formula; space group; system; functional; remark; result
gallium vacancy near the interface of Si₃N₄ with the two polar faces of Al₀.₂₅Ga₀.₇₅N; -; site 5.8 Å inside Al₀.₂₅Ga₀.₇₅N from interface 1, where the metal face (0001) of Al₀.₂₅Ga₀.₇₅N meets Si₃N₄, with 4 N nearest neighbours; HISS; "one site in one model; the same calculation in HSE06 missed its lab check"; "thermodynamic charge-state transition energy (0/-1) from the valence band top of Al₀.₂₅Ga₀.₇₅N 1.88 eV; thermodynamic charge-state transition energy (-1/-2) from the valence band top of Al₀.₂₅Ga₀.₇₅N 2.47 eV; thermodynamic charge-state transition energy (-2/-3) from the valence band top of Al₀.₂₅Ga₀.₇₅N 2.96 eV"
unsaturated bond on a Ga atom bonded to three N atoms, close to the interface of Al₂O₃ on Al₀.₂₅Ga₀.₇₅N(0001); -; 0.9 Å into the Al0.25Ga0.75N from interface 1, the Ga face, (0001), of Al0.25Ga0.75N against Al2O3, total charge 0, reaction: among the atoms of Ga-F + H2O, a step that breaks Ga-F, O-Al, Al-F and O-H and forms O-H, Al-O and Al-F; r2SCAN+rVV10; "one path at one site in one model; the reactants have a lower arrangement; not checked against measurements"; EIS − [E(neutral passivated site) + E(H₂O, gas)] 0.11 eV
zincblende gallium(III) phosphide; F4̄3m; Hg substitutional on Ga (Hg_Ga), charge 0, spin 1/2, about Cs symmetry, nucleus: P with 3 Ga at 2.32 to 2.35 Å and 1 Hg at 2.48 Å, 4.05 Å from the atom with the most spin, mean of 2 alike; PBEsol on HSE06 geometries; "probably depends on the cell's size; sensitive to the k-mesh; the isotropic part lacks core polarization; in a test radical the isotropic part was over 25% off the all-electron value"; "³¹P isotropic hyperfine interaction a_iso 9.70 MHz; dipolar ³¹P hyperfine coupling T (A∥ = A_iso + 2T) 16.0 MHz"
ruthenium metal; P63/mmc; defect pair of titanium and off-center fluorine, each replacing one ruthenium atom,, 96-site supercell, 1.95 Å apart, on lattice sites 2.71 Å apart, sharing 4 host neighbours, F beside 4 Ru; DFT (r2SCAN); -; "change in relaxation volume upon pair formation -0.5 Å3; largest displacement among the host lattice atoms 0.11 Å; QTAIM atomic charge q(Ti) 1.49 e; shortest Ti-Ru interatomic distance 2.62 Å; displacement of Ti from the ideal lattice site 0.06 Å; QTAIM atomic charge q(F) -0.73 e"
MoN; Pnma; dissolved Zn, rich limits set by the pure elements or spontaneous vacancies, ignoring other compounds; DFT (r2SCAN); "this method missed its lab check; the perfect host can distort, which makes this less sure; this route is in doubt"; "equilibrium Ea for Mo-vacancy-assisted diffusion from the ground-state site, Mo-rich 3.50 eV; equilibrium activation energy for diffusion by the Mo vacancy mechanism, relative to its most stable site (N-rich limit) 2.47 eV"
amorphous indium gallium zinc oxide with an atomic ratio of In:Ga:Zn = 1:4:1; -; Ga atom (bonded to 4 O at 1.82 to 1.88 Å) (the 2nd highest in coupling of 3 such), non-defective cell, melt-quench realization 3; r2SCAN with semicore states; "such values missed their lab check; a learned potential made the glass"; ⁷¹Ga QCC (C_Q) 21.3 MHz
β-trisilicon tetranitride; -; vacancy-C pair (V_Si–C_Si), minimum-energy configuration at every charge state; DFT (r2SCAN); "the spin is unsure; the supercell may bias an open shell's anisotropy; not checked against measurements"; "lowest principal value of the force dipole tensor at defect charge q = 0 (positive when it dilates the crystal) -13.6 eV; intermediate eigenvalue of the elastic dipole tensor in charge state 0 (positive for lattice expansion) -11.0 eV; highest principal component of the elastic dipole tensor, P_max (charge state 0, positive for expansion of the host) 14.3 eV"
bare Co(0001); -; "F atom (in F2S; bonded to S; one of 2 alike) of reacted SF4 (split into F2S (on Co) and 2 × F (on Co)), coverage 1.19 per nm²"; r2SCAN ΔSCF on r2SCAN+rVV10 geometries; "its lab check passed, but had no case like this; other products may be lower"; F 1s binding energy (referenced to the Fermi level, calibrated to one measured line) 684.40 eV
AlN:Zr with compensating cation vacancies, layered hexagonal with the layers fixed flat, cation-site fractions 6.25% Zr and 2.08% vacant; -; in-plane cell vectors of the wurtzite phase's (0001) plane scaled by +3% biaxial strain, one special quasi-random Al₄₄Zr₃N₄₈ cell; r2SCAN+rVV10; the same calculation in HSE06 missed its lab check; theoretical bandgap energy (counting any defect levels) 2.97 eV
aqueous cleavage of the Si-O bond of SiF₃-OSiH₃ (a cluster model of SiO₂) by water (helped by acetic acid); -; extra explicit waters: 3, etchant: 1 M, mechanism: associative; r2SCAN-D4/SMD//B3LYP-D4; this method missed its lab check; "Gibbs free energy of the fourth transition state (Si-O bond cleavage) relative to the separated reactants at 25 °C 25.2 kJ/mol; product-complex free energy at 25 °C, referenced to the free reactants 15.7 kJ/mol"
amorphous In-Ga-Zn oxide (In:Ga:Zn = 2:3:1); -; Ga atom (bonded to 5 O at 1.82 to 2.10 Å), defect-free, quenched sample 3; r2SCAN with semicore states; "such values missed their lab check; a learned potential made the glass"; ⁷¹Ga QCC (C_Q) 18.0 MHz
hafnium dioxide (HfO₂); Pca2₁; Zr-Si pair (Zr_Hf–Si_Hf), charge -1, spin 1/2, about C1 symmetry, nucleus: O with 1 Si at 1.69 Å, 1 Hf at 2.08 Å and 1 Zr at 2.26 Å, 1.69 Å from the atom with the most spin; DD-PBE0 on HSE06 geometries; the electron may be partly the host's own; "¹⁷O hyperfine coupling (Axx + Ayy + Azz)/3 -35.1 MHz; anisotropic part b of the ¹⁷O hyperfine interaction (A∥ = a_iso + 2b) -6.22 MHz; ¹⁷O quadrupolar coupling constant CQ -3.50 MHz; spin-up minus spin-down electron count in the atom's Voronoi cell 0.038 electrons"